## MoZrAlS$_5$ (Pca2$_1$, no. 29)
r2SCAN+rVV10 results
mean atomic volume: 20.8 Å^3/atom